Computed values

| crystal | space group | functional | lowest zone-centre optic mode frequency (negative when imaginary) [cm-1] |
|---|---|---|---|
| Ru$_{5}$RhPt$_{2}$ | P3m1, no. 156 | PET-OMAD-S (machine-learned potential) | 39.32 |
| HfVAg | P4/nmm, no. 129 | GGA-PBEsol | 60.23 |